Compound; Symmetry; Case; Functional; Calculated smallest direct gap [eV]
(1 0 0) Ba2YO3F surface; P4/nmm; 6.5 Å film; GGA-PBEsol; 2.324